GGA-PBE run on RuNiSi2 in P21, (001) surface, 9.1 Å film finished: WF = 4.35 eV
r2SCAN+SOC run on TaNbAsP in #44, (010) slab, 10.2 Å thick film finished: WF = 4.69 eV